crystal	symmetry	theory	result
B1 magnesium monosulfide	-	DD-r2SCANH	calculated band gap Eg 4.70 eV
PdSr2Ge	Amm2	r2SCAN	mass per unit volume 5.07 g/cm^3; signed distance to the hull of all other phases (positive above) 50 meV per atom; cohesive energy 3.56 eV atom⁻¹; Fermi-level density of states 0.51 per eV per atom